First-principles data

Calculations on PtAgF6 in P-1 with DFT (r2SCAN) yield a modulus of rigidity of 13 GPa and a Young's modulus E of 35 GPa.
Calculations on Ti8C5 in R-3m with DFT (r2SCAN) yield a formation energy from the elements of -0.85 eV per atom.
With DFT (r2SCAN), we obtain for the (010) surface of HfGaGe in Cmcm a surface formation energy of 1.17 J m⁻².
Calculations on HgCu2SiSe2S2 in C2 (temperature: 600, bands: hse06, doping: 19) with Boltzmann transport at a constant relaxation time (r²SCAN's bands fitted to HSE06's, with spin-orbit coupling) yield a Seebeck coefficient at 600 K and an electron concentration of 10¹⁹ cm⁻³ in the constant relaxation time approximation of -178 uV/K, a conductivity effective mass m*c for 10¹⁹ cm⁻³ n-type doping at 600 K of 0.21 m₀, a Fermi surface complexity factor at an electron concentration of 10¹⁹ cm⁻³ and 600 K of 0.8, a (S²σ)_max for electron doping (CRTA, τ = 10 fs, T = 600 K) of 4.6 μW/(cm K²), a doping-optimised n-type power factor along the most favourable axis at 600 K for a 10 fs scattering time of 5.5 μW/(cm K²) and a thermoelectric power factor (PF) anisotropy ratio, best/worst axis, with electron doping optimized for the best axis (T = 600 K) of 1.9.
Calculations on CuCoMn4S8 in F-43m with hybrid DFT (HSE06) yield a calculated VBM–CBM gap of 0.00 eV.
Calculations on chalcopyrite BeSiAs2 in I-42d (temperature: 300, mass of: Be, mass: 65.4) with Boltzmann equation in r²SCAN+rVV10, with Be's mass set to 65.4 yield a κl,avg (300 K, BTE, r2SCAN, mass of one element modified) of 46.35 W/m·K, a maximum directional κL at room temperature from the r2SCAN phonon Boltzmann transport equation with one element's mass modified of 47.21 W/m·K, a lattice thermal conductivity along the least conductive direction at room temperature (BTE, r2SCAN, one element's atomic mass modified) of 44.64 W/m·K, a ratio of maximum to minimum directional lattice thermal conductivity at room temperature from the Boltzmann transport equation with r2SCAN and an altered atomic mass for one element of 1.06, an orientationally averaged lattice thermal conductivity κl at room temperature with monoisotopic elements and mass substitution on one species (Peierls–Boltzmann equation, r2SCAN) of 46.52 W/m·K and an average phonon linewidth-to-frequency ratio at room temperature from the r2SCAN Boltzmann transport equation with the mass of one element modified of 0.31 %.
Calculations on NiTi2(PO4)3 in R-3c with r²SCAN+U (remark: the magnetic order is undecided) yield a largest local moment of 1.77 μ_B, a μ_0M_s of 0.16 T and an E(lowest non-FM order) − E(FM) of 0.0 meV per magnetic atom.
With r²SCAN+rVV10, we obtain for the (0001) surface of InScTe3 in R3m (remark: may be polar) a surface formation energy of 0.23 J m⁻².